Calculated properties

formula & space group & measured & theory & result \\
\hline
boron arsenide & P-6m2, No. 187 & BAs (F-43m): density = 5.22 g/cm³ & rev-vdW-DF2 & density 3.834 g/cm³; mean distance to the nearest neighbour 1.958 Å; lattice constant a 3.392 Å; mean distance from the As site to its 3 nearest neighbours 1.958 Å \\
CoMnPd & I4mm, No. 107 & - & GGA-PBE & density 9.133 g/cm³; mean distance to the nearest neighbour 2.527 Å; lattice constant a 2.927 Å; lattice constant c 9.347 Å; mean distance from the Mn site to its 4 nearest neighbours 2.462 Å \\
carbon dioxide & Fd-3m, No. 227 & CO2 (solid, Pa-3): density = 1.568 g/cm³ (solid) & DFT-LDA & density 2.365 g/cm³; mean distance to the nearest neighbour 1.359 Å; lattice constant a 6.276 Å; mean distance from the C site to its 4 nearest neighbours 1.359 Å \\
beta-brass (CuZn) & Pm-3m, No. 221 & density = 8.32 g/cm³ (zhanghengite, calculated from X-ray cell), a = 2.94 Å (β', B2, phase below 450 °C) & GGA-PBE & density 8.180 g/cm³; mean distance to the nearest neighbour 2.571 Å; lattice constant a 2.969 Å; mean distance from the Cu site to its 8 nearest neighbours 2.571 Å \\
Na3NbSe4 & I-43m & - & GGA-PBE & density 3.744 g/cm³; mean distance to the nearest neighbour 2.672 Å; lattice constant a 7.511 Å; mean distance from the Nb site to its 4 nearest neighbours 2.429 Å \\
BiInNi$_{2}$ & Immm, No. 71 & - & GGA-PBE & density 10.32 g/cm³; mean distance to the nearest neighbour 2.787 Å; lattice constant a 4.542 Å; lattice constant b 4.764 Å; lattice constant c 6.558 Å; mean distance from the Bi site to its 14 nearest neighbours 3.036 Å \\
BaIInO$_{2}$ & Cmcm, No. 63 & - & GGA-PBEsol & density 5.425 g/cm³; mean distance to the nearest neighbour 2.428 Å; lattice constant a 6.310 Å; lattice constant b 13.06 Å; lattice constant c 6.105 Å; mean distance from the In site to its 4 nearest neighbours 2.106 Å \\
face-centered cubic ruthenium metal & - & Ru (P63/mmc): density = 12.45 g/cm³ (wrought metal) & GGA-PBE & density 12.15 g/cm³; mean distance to the nearest neighbour 2.693 Å; lattice constant a 3.809 Å; mean distance from the Ru site to its 12 nearest neighbours 2.693 Å \\